First-principles data

[r²SCAN] tetragonal AuPd9Mg2 in P4/mmm, tetragonal: shear modulus of elasticity = 46.3 GPa, Young's modulus E = 126 GPa, Poisson ratio (ν) = 0.36, ρ_calc = 10.9 g cm⁻³, bulk modulus = 155 GPa, universal anisotropy index A^U = 1.4
[r2SCAN+rVV10 shifted to the HSE06 gap] CsLiPuCl5 in C2/c: n(589 nm) at 15° from the a axis = 1.62, n (λ = 589 nm, E at 35° to c) = 1.64, RI at 589 nm (along b) = 1.64
[r²SCAN] tetragonal ordered BaZr0.5Ti0.5N2 in P4mm, tetragonal: bulk modulus divided by modulus of rigidity = 2.36, P-wave velocity VP = 5.44 km/s, transverse wave speed cT = 2.83 km/s, average elastic wave velocity vm = 3.17 km/s, Debye temperature TD = 366 K, κ_min = 0.93 W/(m K)
[r²SCAN] hexagonal Al3FeY3Ge2 in P-62m, hexagonal: average QTAIM charge of Y = 1.58 e, average QTAIM charge of Fe = -2.09 e, average QTAIM charge of Al = 0.58 e, average QTAIM charge of Ge = -2.20 e
[r²SCAN] Ba2MgIrO6 in Fm-3m: bulk modulus divided by modulus of rigidity = 1.67, P-wave velocity VP = 5.71 km/s, transverse wave speed cT = 3.30 km/s, average elastic wave velocity vm = 3.66 km/s, Debye temperature TD = 461 K, κ_min = 1.2 W/(m K)
[r²SCAN] NbPd2Au in Pm: shortest Nb–Pd bond length = 2.70 Å, shortest Pd–Au bond length = 2.73 Å, shortest Nb–Au bond length = 2.74 Å
[r2SCAN+rVV10] triclinic C16H20N4O4 in P-1, triclinic: hole mass mh at 17 degrees from [1−10] = 2.7 m_0, hole mass mh at 21 degrees from [11−1] = 5.0 m_0, hole effective mass mh* at 17° from the (001) normal = 14 m_0
[r2SCAN+rVV10] monoclinic UPbTl2Se4 in P2/m, monoclinic: volume per atom = 30.1 Å3/atom
[r²SCAN] hexagonal NbBaS3 in P63/mmc, hexagonal: energy width ΔE of the hyperbolic window = 0.40 eV, absorptive part ε2 of the interband dielectric function averaged from 800 to 2500 nm = 4.1
[r²SCAN] Sc3Hf4ZrN8 in R-3m: imaginary part of the dielectric constant due to interband transitions at 3 eV = 1.1, imaginary part of the dielectric constant due to interband transitions at 5 eV = 4.3
[r²SCAN] monoclinic ZnIr in C2/m, monoclinic: L* (CIELAB colour) = 80, CIE 1976 a* coordinate = 1, b* (CIELAB color) = -2, chroma C* = 2
[r²SCAN] triclinic Sn2CoTb in P-1, triclinic: B0 = 80 GPa
[r²SCAN] orthorhombic MnN2H4SO4 in Pccn, orthorhombic: average QTAIM charge of Mn = 1.57 e, average QTAIM charge of N = -0.82 e, average QTAIM charge of H = 0.44 e, average QTAIM charge of S = 4.07 e, average QTAIM charge of O = -1.44 e
[r²SCAN] ErPdSi in Pmmn: imaginary part of the dielectric constant due to interband transitions at 3 eV = 12, imaginary part of the dielectric constant due to interband transitions at 5 eV = 9.1
[r2SCAN + spin-orbit coupling] triclinic Ag2AsPSe4 in P1, triclinic: spin splitting ΔEVB = 27 meV, conduction-electron spin splitting = 69 meV
[r²SCAN] hexagonal Zn6TaZr2 in P6/mmm, hexagonal: Zr 4d contribution to N(EF) in states per eV per Zr atom = 1.74, Ta 5d contribution to N(EF) in states per eV per Ta atom = 1.18, Zn 3d contribution to N(EF) in states per eV per Zn atom = 0.024